1. Sr2CaSnO in P4/mmm: B1WC (remark: doubtful: the cell and its end members may not have kept one structure) energy of mixing from Ca3SnO and Sr3SnO in the Pm-3m structure 19.85 meV/atom